Pd5B2(100) on top of palladium diarsenide (110) was studied in r2SCAN+rVV10, where its interface separation energy equals 2.35 J/m^2, its minimum interfacial distance equals 2.37 Å and its work function of Pd5B2 minus that of PdAs2 equals -0.36 eV.